At the r²SCAN+rVV10 level, one tungsten atom on an unsupported, defect-free monolayer of 1H-WSe2 (remark: not checked against measurements; a trap on the path costs more to leave; assumes that the spin changes freely) shows an out-of-plane migration barrier through the layer from the landing site of 0.46 eV. At the RPBE on r²SCAN+rVV10 geometries level, one manganese atom on an unsupported, defect-free monolayer of 1T-PtSe2 (remark: not checked against measurements; may not be converged; a trap on the path costs more to leave; assumes that the spin changes freely) shows an out-of-plane migration barrier through the layer from the landing site of 0.76 eV. According to RPBE on r²SCAN+rVV10 geometries, one molybdenum atom on an unsupported, defect-free monolayer of 1T-TiS2 (remark: not checked against measurements) has an out-of-plane migration barrier through the layer from the landing site of 1.10 eV and an out-of-plane migration barrier through the layer, starting at the deepest site of 1.67 eV. According to r²SCAN+rVV10, lone silver atom on a free-standing one-layer 1H-WSe2 membrane with one missing Se atom in the top face (remark: not checked against measurements) has an energy barrier for penetration through the sheet from above, measured from the landing site of 5.61 eV and an activation energy for passing through the sheet from below, starting from the landing site of 3.89 eV. According to RPBE on r²SCAN+rVV10 geometries, Bi/GaS monolayer with one upper-face S monovacancy (one Bi atom, no substrate) (remark: not checked against measurements; may not be converged) has an energy barrier for penetration through the sheet from above, measured from the landing site of 3.74 eV and an activation energy for passing through the sheet from below, starting from the landing site of 2.12 eV. At the r²SCAN+rVV10 level, one Ta atom on free-standing monolayer 1T-SnS2 with two S vacancies, one in each face and as close as they can be (remark: not checked against measurements; a trap on the path costs more to leave) shows an out-of-plane migration barrier through the layer from the landing site of 1.03 eV. According to r²SCAN+rVV10, isolated Cr atom on defective free-standing ML 1T-SnS2 (one V_S, upper S sublayer) (remark: not checked against measurements; a trap on the path costs more to leave; from below, a trap on the path costs more to leave) has an energy barrier for penetration through the sheet from above, measured from the landing site of 0.93 eV and an activation energy for passing through the sheet from below, starting from the landing site of 1.17 eV. According to HSE06+rVV10 on r²SCAN+rVV10 geometries, one Zr atom on free-standing pristine monolayer GaS (remark: not checked against measurements; the atom pulls one of the sheet's from its place; a trap on the path costs more to leave; assumes that the spin changes freely) has an out-of-plane migration barrier through the layer from the landing site of 0.89 eV. According to RPBE on r²SCAN+rVV10 geometries, one bismuth atom on a free-standing graphene sheet with a 21.8° tilt boundary of 5- and 7-membered carbon rings (remark: not checked against measurements; assumes that the spin changes freely) has an out-of-plane migration barrier through the layer from the landing site of 9.66 eV. According to RPBE on r²SCAN+rVV10 geometries, one antimony atom on an unsupported, defect-free monolayer of 1T-PtS2 (remark: not checked against measurements) has an out-of-plane migration barrier through the layer from the landing site of 2.84 eV. According to r²SCAN+rVV10, Al (single atom) / pristine free-standing graphene (remark: not checked against measurements) has an out-of-plane migration barrier through the layer from the landing site of 8.50 eV. At the r²SCAN+rVV10 level, a single Ag adatom on suspended graphene with one C vacancy, biaxially stretched by 2% (remark: not checked against measurements) shows an out-of-plane migration barrier through the layer from the landing site of 2.39 eV.